First-principles data

| crystal | system | functional | remark | net Ir growth per cycle (100 °C) [atoms/nm²] |
|---|---|---|---|---|
| thermal ALD cycle Ir(acac)(CO)2 / purge / CH3OH / purge for Ir on Ir(211) | doses: 10 Pa for 2 s then 100 Pa for 10 s, with 5 s purges, acac: acetylacetonate | a mean-field microkinetic model on r2SCAN+rVV10//rev-vdW-DF2 (worse than guessing on published processes) | this model missed its lab check; every site acts as a step edge in the model; the precursor already loosens a ligand as it lands; the model has no sink for the precursor's carbon, so any that stays limits growth; no growth of Ir, with solid C favoured; that may be false, as this functional puts deposition too far uphill; not yet steady | 0.0091 |